Computed values

When a H interstitial adjacent to a H interstitial in alpha-Al2O3 (R-3c, No. 167) (charge +2, atom: Al with 6 O at 1.81 to 2.21 Å, 4.0 Å from the defect) is calculated with r2SCAN, the Bader charge of Al (ground state) is 2.51 e and the change in the Bader charge of Al (from the perfect crystal) is 0.00 e.